First-principles data

OH-terminated amorphous SiO2 (4.1 OH nm⁻²), reaction Mo(cht)(CO)3 → Mo(cht)(CO)2* + CO (Mo(cht)(CO)3 = tricarbonyl(cycloheptatriene)molybdenum), 1.45 nm² surface unit cell, gas-phase pressure of 10 Pa by transition-state theory on ωB97M-V//r2SCAN+rVV10 (remark: r2SCAN+rVV10 missed its lab check on sticking probabilities; one patch of a glass that a learned potential made; the slab has a lower form) => log10 of the net rate per site in s⁻¹, ignoring competing reactions (150 °C) -6.1, log10 of the net rate per site in s⁻¹, ignoring competing reactions (250 °C) -5.2, log10 of the net rate per site in s⁻¹, ignoring competing reactions (350 °C) -4.5, log10 of the net rate per site in s⁻¹, ignoring competing reactions (450 °C) -4.0